formula & case & functional & remark & F restoring force (t = 55.68 fs) [eV/Å] \\
\hline
(-111) surface of monoclinic ZrO2, originally clean, then F-substituted (O replaced by 2 F, 0.8 per nm²) & recoil ejection of F from the surface, kick along the outward normal to the F atom, which has 2 F-Zr bonds to the surface and lies 0.18 Å below the highest atom, 1.33 nm² cell at 0 K, one trajectory after a recoil of 8.194 eV & r2SCAN molecular dynamics & the fragment may still share charge with the slab where its flight was stopped & 0.56 \\